Calculated properties

Crystal, Space group, Case, Method, Result
Ni6BAs2, P-62m, -, MACE-MPA-0 (machine-learned potential), lowest optical phonon frequency at Γ (imaginary shown as negative) 102.1 cm-1
hcp Ti, -, -, DFT-PBEsol, lowest optical phonon frequency at Γ (imaginary shown as negative) 127.3 cm-1
Al₂PAs, P3m1, "+1.5% biaxial strain in the (0001) plane, other dimensions held", DFT-PBEsol, lowest optical phonon frequency at Γ (imaginary shown as negative) 49.49 cm-1; direction-averaged optical dielectric constant 9.019; static refractive index n(0) averaged over directions 3.003; Δn (ne − no) -0.023
CoRuNb, Imma, -, PET-OMat-S (machine-learned potential), lowest optical phonon frequency at Γ (imaginary shown as negative) -72.43 cm-1
AlGa₂N₃, Imm2, -, DFT-PBEsol, lowest optical phonon frequency at Γ (imaginary shown as negative) 173.5 cm-1; direction-averaged optical dielectric constant 5.439; static refractive index n(0) averaged over directions 2.332
AlIrRuTi, P4mm, +3.6% biaxial strain in the (110) plane, DFT-PBE, lowest optical phonon frequency at Γ (imaginary shown as negative) 112.5 cm-1
InGa3N3As, P3m1, -, PET-OMat-S (machine-learned potential), lowest optical phonon frequency at Γ (imaginary shown as negative) 59.41 cm-1
SiGe, P6̄m2, +1.6% uniaxial strain along [11-20], PET-OMat-S (machine-learned potential), lowest optical phonon frequency at Γ (imaginary shown as negative) 51.20 cm-1